Computed values

[r2SCAN] interstitial H in amorphous In-Sn-Zn oxide (In:Sn:Zn = 4:1:1) (remark: a learned potential made the glass; probably too shallow; leaves out levels buried in the valence band): standard deviation over sites of the filled Kohn-Sham level of H (charge -1) = 0.13 eV
[HSE06] interstitial H in amorphous Ga-Sn oxide (Ga:Sn = 1:1) (remark: a learned potential made the glass; probably too shallow; leaves out levels buried in the valence band): standard deviation over sites of the filled Kohn-Sham level of H (charge -1) = 0.23 eV
[r2SCAN] interstitial H in amorphous In-Ga-Sn oxide (In:Ga:Sn = 1:1:1) (remark: a learned potential made the glass; probably too shallow; leaves out levels buried in the valence band): standard deviation over sites of the filled Kohn-Sham level of H (charge -1) = 0.26 eV